Crystal & Space group & Functional & Superconducting transition temperature from anisotropic Eliashberg theory with the r2SCAN functional [K] \\
\hline
epsilon-Au$_3$In & - & anisotropic Eliashberg theory in r2SCAN & 1.0 \\
intermetallic CuTlGa$_3$ & P4/nmm & anisotropic Eliashberg theory in r2SCAN & 4.6 \\